| Compound | Symmetry | Case | Functional | Remark | Result |
|---|---|---|---|---|---|
| Pd9AgBi2 | P4/mmm | neutral Pd-on-Bi antisite, 24-atom cell, from the pure elements | hybrid DFT (HSE06) | doubtful: it includes the strain energy of another functional's geometry | E_form 1.78 eV |
| BaSr₃O₃ | R3m | - | DFT-PBEsol | - | calculated band gap 0.37 eV |
| La2PdNiSb2 | P-6m2 | - | PET-OMat-S (machine-learned potential) | without LO-TO splitting | highest optical phonon frequency at Γ 199 cm-1 |
| Na3NiF6 | P21/c | O substituting for F (site 2 of 3), 1 in 24 | DFT-PBEsol | doubtful: the moment doesn't fit the electron count, so bands are partly filled on this k-mesh | DOS within ~0.4 eV of EF 0.262 states/eV per atom; spin polarization around the Fermi energy 41.76 %; net spin magnetic moment per cell 4.76 μ_B; largest on-site spin moment 1.046 μ_B |
| La₈Ag₂Al | C2/m | (110) surface plane, slab thickness = 9.8 Å | hybrid DFT (HSE06) | doubtful: it includes the strain energy of another functional's geometry | surface energy per unit area 0.88 J m⁻² |
| ScZrPSe | R3m | neutral Se interstitial, 52-atom cell | DFT-PBEsol | - | DOS within ~0.4 eV of EF 0.359 states/eV per atom |
| V₂Nb₃Ta₂C₇ | R3m | N-for-C substitution (site 5 of 7), with 14.3% nitrogen | hybrid DFT (HSE06) | - | DOS within ~0.4 eV of EF 0.347 states/eV per atom |
| Nb₃Rh | Pm3̄n | W-for-Nb substitution, 1 of 24 replaced | r2SCAN-L | doubtful: it includes the strain energy of another functional's geometry | substitution energy E_sub 0.55 eV |
| YPt₃As | I4mm | Ni-for-Pt substitution (8-fold site), 1 of 15 replaced | PET-OMat-S (machine-learned potential) | - | substitution energy E_sub 0.21 eV |
| CaRhBi | Pnma | (100) surface plane, slab thickness = 3.6 Å | HSEsol | doubtful: this k-mesh is coarse for a metal | CBM depth below vacuum 3.29 eV |
| Ba₃Cu₂O₅ | - | (010)-oriented film, slab thickness of about 8 Å, indexed in the ordered cell, Ba atoms nearest the surface replaced with Sr | HSEsol | - | CBM depth below vacuum 2.97 eV |
| CuAgAu₂In₂Al₂Te₈ | C2 | - | PET-OMAD-S (machine-learned potential) | - | bulk modulus 49 GPa |
| TiMoC2 | R3m | - | DFT (LDA) | - | DOS within ~0.4 eV of EF 0.099 states/eV per atom |
| Ti₅Zn₂Ga₅ | C2/m | - | AM05 | - | DOS within ~0.4 eV of EF 0.609 states/eV per atom |
| PtAuGa₂ | P3̄m1 | - | hybrid DFT (HSE06) | - | stiffness matrix element C33 305.5 GPa; stiffness matrix element C44 41.07 GPa; polycrystalline Poisson's ratio ν (Hill average) 0.427 |
| CoAg2Cu2 | Fmmm | - | DFT-PBEsol | - | calculated band gap 0.00 eV |
| BeCdZn₂S₄ | Cm | - | DFT-PBEsol | - | bulk modulus 75 GPa |
| FeGa | R3̄m | In-for-Ga substitution (site 1 of 3), 1 of 13 replaced | hybrid DFT (HSE06) | - | DOS within ~0.4 eV of EF 0.266 states/eV per atom; spin polarization around the Fermi energy -26.85 %; net spin magnetic moment per cell 32.36 μ_B; largest on-site spin moment 2.885 μ_B |
| Mg2ZrTi | P4mm | (110) surface, 4.2 Å film | r2SCAN+D3(BJ) | - | work function φ 3.44 eV |
| LaHS₂ | P2₁/m | (100) surface plane, slab thickness = 15.6 Å | GAM | - | surface energy per unit area 0.42 J m⁻² |
| Ni₃Pb | Pm3̄m | - | optPBE-vdW | - | calculated band gap 0.00 eV |
| Ba₃CrN₃ | P6₃/m | - | DFT (r2SCAN) | - | DOS within ~0.4 eV of EF 0.169 states/eV per atom |
| Y₅ScN₆ | C2/m | (010) surface plane, slab thickness = 5.1 Å | PET-OMat-S+D3(BJ) (machine-learned potential) | - | surface energy per unit area 2.71 J m⁻² |
| LaRhGe₂ | Cmcm | (001) surface plane, slab thickness = 8.7 Å | DFT-PBEsol | - | calculated band gap 0.00 eV |